* RbLiTeO$_{3}$ (R3m, #160): r2SCAN volumetric mass density 3.88 g/cm^3, energy of cohesion 3.80 eV/atom
* RbAgCl$_{2}$ (Cmcm, #63): HSE06 calculated smallest direct band-gap energy E$_{g}$,dir 3.75 eV, volumetric mass density 3.54 g/cm^3, formation energy with respect to competing phases -5 meV atom⁻¹
* SiClF$_{2}$ (P2$_{1}$/c, #14): r²SCAN+rVV10 net spin moment 0.00 μB/atom
* elpasolite Rb2NaBiF6: HSE06 calculated smallest direct band-gap energy E$_{g}$,dir 6.52 eV
* Co$_{2}$BeAl (Fm$\bar{3}$m, #225): r2SCAN resistivity ρ at 300 K 3.5 μΩ·cm
* SrGeH (Cmcm, #63): r2SCAN volumetric mass density 4.34 g/cm^3, formation energy with respect to competing phases 31 meV atom⁻¹, energy of cohesion 3.26 eV/atom, electronic DOS g(E$_{F}$) 0.24 per eV per atom
* NaIr$_{2}$Si$_{2}$ (I4/mmm, #139): PBEsol phonon-limited electrical resistivity at 300 K in the lowest-resistivity direction 26.61 μΩ·cm, ρ$_{max}$/ρ$_{min}$ over crystal directions 1.04, electron-phonon resistivity at 77 K in the Ziman approximation 4.31 μΩ·cm, relative temperature coefficient of the electron-phonon resistivity, d(ln ρ)/dT, at 300 K 0.38 % per K, Drude transport lifetime τ$_{tr}$ at T = 300 K 10.3 fs, ħω_p (PBEsol) 4.17 eV
* mercurous sulfate (Cmme, #67): r²SCAN+rVV10 net spin moment 0.00 μB/atom
* SrCaPd (Pnma): r2SCAN net spin moment 0.00 μB/atom
* InCrS$_{3}$ (R3c, #161): r²SCAN+rVV10 volumetric mass density 4.55 g/cm^3, energy of cohesion 3.99 eV/atom
* CsHgSbSe$_{3}$ (Cmc2$_{1}$, #36): r²SCAN+rVV10 mean atomic volume 31.7 Å^3/atom
* LiBe$_{3}$GaS$_{5}$ (P1, #1), start: r²SCAN: GW (G0W0@r²SCAN) calculated energy band gap 4.93 eV